LiSmW₂O₈ in P1̄ by DFT (r2SCAN) -> ΔEf -2.74 eV per atom
FeNi3Be2 in P4/mmm by DFT (r2SCAN) -> mass density 7.27 g/cm^3, formation energy ΔEcp relative to the most competing phases 12 meV per atom, cohesive energy Ec 4.70 eV per atom, DOS at the Fermi level 0.33 per eV per atom
ordered Hg₀.₇₅Zn₀.₂₅Te in I4̄2m, (102) face by r²SCAN+rVV10 -> surface energy γ 0.30 J m-2
ZnGa₂SiN₄ in I4̄2m by DFT (r2SCAN) -> bulk modulus B0 207 GPa
Gd₃Y₁₃O₂₄ in P1, Mg at an interstitial site (Mgᵢ) by DFT (r2SCAN) -> single-atom magnesium binding energy in the host -3.49 eV, single-Mg insertion potential -1.75 V, relaxation volume of one Mg interstitial 14.4 Å^3, total magnetic moment of the cell with one extra Mg atom relative to the pristine cell 0.00 μB
Mg2SiSe4 in Pnma by G₀W₀@r²SCAN (with r²SCAN's spin-orbit coupling added) -> minimum vertical band gap from one-shot GW with spin-orbit coupling 3.84 eV, calculated Eg,dir − Eg (G0W0+SOC) 0.00 eV
CuHgGaTe₃ in Cm, temperature: 300 by Boltzmann equation in r²SCAN+rVV10 (remark: without scattering by electrons) -> mean κ_lat at T = 300 K obtained by solving the phonon Boltzmann equation with r2SCAN force constants 2.19 W/m·K, minimum over directions of the lattice thermal conductivity κl at 300 K from r2SCAN Boltzmann transport 1.83 W/m·K, max/min LTC anisotropy at 300 K (DFT-r2SCAN + BTE) 1.49
Sr₁₆CuNi₁₅O₄₈ in P1̄ by r²SCAN+U -> G 34 GPa, modulus of elasticity 93 GPa
Sr₂PO₃N in Pnma by an optimally tuned hybrid with spin-orbit coupling -> calculated E_gap 6.34 eV
B33 HfPt in Cmcm, (110) face by DFT (r2SCAN) -> surface energy γ 1.98 J m-2
ordered GeSe₀.₂₅S₀.₇₅ in P1̄, Pb-for-Se substitution (PbSe) by the study of a defect (r²SCAN+rVV10, along one configuration coordinate) -> full width at half height of the defect luminescence band at 300 K 0.26 eV, defect electron-phonon coupling strength (Huang-Rhys S) 12.6
Fe₂TiAl in Fm3̄m, (100) face by DFT (r2SCAN) -> surface energy γ 2.10 J m-2
D019 Fe3Ge in P63/mmc, (11-20) surface by DFT (r2SCAN) -> surface energy γ 1.81 J m-2
La₄Bi₂O in P4/nmm by r²SCAN+rVV10 -> G 33 GPa, modulus of elasticity 83 GPa
Be2SnSiP4 in I-4, interstitial Ag by a hydrogen-like model (on r²SCAN's band mass) (remark: a hydrogen-like estimate) -> defect donor level below the conduction band edge 0.04 eV, ionization energy of the deepest defect level, measured from the nearer band edge 0.04 eV
Hf₁₄Al₂₈C₃₅Cl in R3, no spin by DFT (r2SCAN) -> mass density 6.69 g/cm^3, cohesive energy Ec 6.33 eV per atom, DOS at the Fermi level 0.074 per eV per atom
Sc₂TeO₆ in P321, neutral O vacancy (VO), O-rich by DFT (r2SCAN) -> formation energy E_f 3.49 eV
Rb₂HgSe₂ in Ibam, neutral Se vacancy (VSe) by r²SCAN+rVV10 -> vacancy-induced change in total magnetic moment 0.00 μB
Sr₂RhTaO₆ in I4/m by r²SCANh -> calculated E_gap 2.60 eV
Ba₂Pd₅Au₁₂ in R3̄m by DFT (r2SCAN) -> G 30 GPa, modulus of elasticity 84 GPa
Ba₂CrNbO₆ in P6₃/mmc by DFT (r2SCAN) -> ΔEf -3.06 eV per atom
ilmenite-type MgSnO₃ by DD-RSH-CAM with spin-orbit coupling -> calculated smallest vertical gap relative to the band gap Eg, both from DD-RSH-CAM 0.22 eV
SbS2 in C2/m, Zr on Sb's site by r²SCAN+rVV10, against HSE06's band edges -> defect donor level below the conduction band edge 0.92 eV, acceptor ionization energy 0.80 eV, ionization energy of the deepest defect level, measured from the nearer band edge 0.80 eV
Ca₄MgFe₃O₈ in P4̄ by r²SCAN+U -> total magnetic moment per atom 0.25 μ_B/atom